{"formula": "Fe3AlGe", "case": "(10-11)-oriented film, slab thickness of about 8 Å, surface indexed in the ordered cell", "xc": "GGA-PBEsol", "a [Å]": 4.983, "lattice constant b [Å]": 12.24, "mean NN distance [Å]": 2.395, "thickness between the outermost atoms [Å]": 7.443}
{"formula": "NaTaOCl4", "sg": "#12", "case": "2D slab, 2L", "xc": "r²SCAN+D3(BJ)", "remark": "doubtful: two programs disagree under rev-vdW-DF2", "hole effective mass (harmonic mean over directions) [m_0]": 2.836}
{"formula": "Zr2TiGa2", "sg": "#12", "case": "Mo dopant on a Ti site (MoTi), on 1 of 7 sublattice sites", "xc": "GGA-PBEsol", "substitution energy E_sub [eV]": 0.43}
{"formula": "V3Co7", "sg": "#12", "case": "Mn dopant on a vanadium site (Mn_V) (next to 12 Co), on 1 of 9 sublattice sites", "xc": "GGA-PBEsol", "near-Fermi-level density of states (DOS, window half-width ≈ 0.4 eV) [states/eV per atom]": 1.120, "degree of spin polarisation around EF [%]": 8.72, "cell spin magnetic moment [μB]": 2.681, "maximum atom-resolved spin moment [μB]": 2.252}
{"formula": "RbMgBi", "sg": "#129", "case": "(100)-oriented surface, 7.4 Å slab", "xc": "LDA", "IP [eV]": 3.63}
{"formula": "SnGe2", "sg": "#74", "case": "(100)-oriented surface, 8.4 Å thick hydrogen-passivated film", "xc": "optB88-vdW", "IP [eV]": 4.66}
{"formula": "Cd2GeSe4", "sg": "I-42m", "xc": "r²SCAN", "formation energy [eV/atom]": -0.57}
{"formula": "ferruccite (NaBF4)", "sg": "Cmcm", "case": "(100) surface, 10.2 Å film", "xc": "LDA", "IP [eV]": 9.74}
{"formula": "Mg2Ir2Si", "sg": "#12", "case": "Ag dopant on an Ir site (AgIr), on 1 of 12 sublattice sites", "xc": "GGA-PBEsol", "near-Fermi-level density of states (DOS, window half-width ≈ 0.4 eV) [states/eV per atom]": 0.372}
{"formula": "BaMgO2", "sg": "#62", "xc": "r²SCAN", "lowest q = 0 optical phonon frequency ν_opt (minus sign if imaginary) [1/cm]": 30.24}
{"formula": "SrAgCu2Sb2", "sg": "#164", "xc": "SOGGA", "near-Fermi-level density of states (DOS, window half-width ≈ 0.2 eV) [states/eV per atom]": 0.450}
{"formula": "Nb5WC3", "sg": "#156", "case": "neutral C self-interstitial (C_i), 36-atom simulation cell", "xc": "SOGGA11", "near-Fermi-level density of states (DOS, window half-width ≈ 0.4 eV) [states/eV per atom]": 0.383}
{"formula": "In4HgTe3", "sg": "P2/c", "case": "(110) surface, 11.1 Å film", "xc": "GGA-PBEsol", "specific surface energy [J/m2]": 0.33}
{"formula": "cubic BaSnO3", "case": "Ca dopant on a Sn site (CaSn), on 1 of 8 sublattice sites", "xc": "OFR2", "remark": "doubtful: the moment doesn't fit the electron count, so bands are partly filled on this k-mesh", "cell spin magnetic moment [μB]": 1.063, "maximum atom-resolved spin moment [μB]": 0.056}
{"formula": "Ba6Mn6Zn6Se17S", "sg": "#8", "xc": "HSE", "remark": "not the ground state", "a [Å]": 14.06, "lattice constant b [Å]": 12.39, "unit-cell parameter c [Å]": 10.41}
{"formula": "Hf6AlAs2", "sg": "#189", "xc": "r²SCAN", "C33 [GPa]": 187.7, "C44 [GPa]": 86.00, "polycrystalline Poisson's ratio ν (Hill average)": 0.266, "longitudinal sound velocity vl (polycrystalline) [km s⁻¹]": 4.458, "vt (polycrystal) [km s⁻¹]": 2.516, "Debye temperature (elastic) [K]": 309.8}
{"formula": "N5S5Cl", "sg": "#15", "case": "C dopant on a N site (CN) (site 1 of 3), on 1 of 20 sublattice sites", "xc": "HSE06+D3(BJ)", "calculated electronic gap between occupied and empty levels [eV]": 0.994, "cell spin magnetic moment [μB]": 1, "maximum atom-resolved spin moment [μB]": 0.215}
{"formula": "Sn3ZnO4", "sg": "#38", "xc": "r²SCAN+D3(BJ)", "calculated min. direct gap [eV]": 1.685}
{"formula": "PtSi", "case": "(110)-oriented film, ~8 Å thick, outermost Si replaced by Ge", "xc": "r²SCAN-L", "near-Fermi-level density of states (DOS, window half-width ≈ 0.2 eV) [states/eV per atom]": 0.457}
{"formula": "ScAuAgGa", "case": "(110) film, about 9 Å thick, with Cu for the outermost Ag", "xc": "GGA-PBEsol", "mean NN distance [Å]": 2.605, "thickness between the outermost atoms [Å]": 7.799, "minimum distance d_min from a substitution site to any atom in the rest of the slab [Å]": 2.489}
{"formula": "ordered In0.5Ga0.5Sb", "sg": "#160", "case": "neutral antisite Ga on the In sublattice (GaIn) (site 2 of 2), 32-atom cell, μi = μi(pure element)", "xc": "BEEF-vdW", "remark": "doubtful: it includes the strain energy of another functional's geometry", "energy of formation [eV]": -0.36}
{"formula": "MgTiAu4", "case": "(010) film, about 9 Å thick ({001} on the underlying tetragonal axes), with Cu for the outermost Au", "xc": "GGA-PBEsol", "magnetic moment per atom [μ_B/atom]": 0.22}
{"formula": "beta-OsP4", "case": "(001)-oriented surface, 4.7 Å slab", "xc": "optB88-vdW", "remark": "doubtful: it includes the strain energy of another functional's geometry", "specific surface energy [J/m2]": 1.71}
{"formula": "InGa4As2Sb3", "sg": "#119", "case": "(100)-oriented surface, 8.5 Å slab", "xc": "TM", "E_vac − E_CBM [eV]": 4.10}
{"formula": "Ir3Pt", "sg": "#166", "case": "(11-20)-oriented surface, 4.1 Å slab", "xc": "r²SCAN", "work function [eV]": 4.89}
{"formula": "η-AuSn4", "sg": "Ccce", "case": "(010) surface, 11.8 Å film", "xc": "HSE", "calculated bandgap energy [eV]": 0.00}
{"formula": "ordered ZrIn0.5Al0.5", "sg": "#119", "xc": "HSE12s", "near-Fermi-level density of states (DOS, window half-width ≈ 0.2 eV) [states/eV per atom]": 0.344, "mean carrier speed at the Fermi energy [10⁵ m/s]": 3.960}
{"formula": "Cd2SePo", "sg": "I-42d", "xc": "GGA-PBEsol", "formation energy [eV/atom]": -0.36}
{"formula": "KLaTi2O6", "sg": "#12", "case": "N dopant on an O site (NO) (4-fold site), on 1 of 18 sublattice sites", "xc": "r²SCAN+D3(BJ)-ATM", "cell spin magnetic moment [μB]": 1, "maximum atom-resolved spin moment [μB]": 0.698}
{"formula": "TiPdIn", "sg": "#194", "case": "(10-10)-oriented surface, 12.0 Å slab", "xc": "PET-OMAD-S (machine-learned potential)", "specific surface energy [J/m2]": 1.70}
{"formula": "HfSiO4", "sg": "I41/amd", "case": "Au substituting for Hf, 1 in 8", "xc": "HSE", "calculated largest energy gap near the Fermi level [eV]": 4.276, "calculated electronic gap between occupied and empty levels [eV]": 0.882, "cell spin magnetic moment [μB]": 1, "maximum atom-resolved spin moment [μB]": 0.366, "expt.": "undoped HfSiO4 (amorphous): band gap = 6.0 eV"}
{"formula": "HgZn4S3Te2", "sg": "#160", "case": "(11-20)-oriented surface, 4.1 Å slab", "xc": "HSE12", "calculated bandgap energy [eV]": 3.42}